Formula & Space group & System & Theory & Remark & Result \\
\hline
MnFePtNi$_5$ & Amm2 & +3% uniaxial deformation along [100] & DFT-LDA & - & DOS within ~0.2 eV of E$_F$ 0.816 states/eV per atom; spin polarization P close to the Fermi level -24.91 %; maximum local spin moment 3.268 μ_B \\
Cs$_2$Ag$_2$NiPdSe$_4$ & Pmm2 & - & PET-OMat-S (machine-learned potential) & - & V/N 29.9 Å^3/atom \\
Os2Co3Ge & P-3m1 & - & SCAN & doubtful & V/N 12.2 Å^3/atom \\
ordered Hf$_{0.5}$Zr$_{0.5}$IrCoPb & P$\bar{4}$m2 & - & GGA-PBEsol & - & S-wave velocity of the polycrystalline material 1.713 km s⁻¹; θ$_D$ from the mean sound velocity 225.6 K \\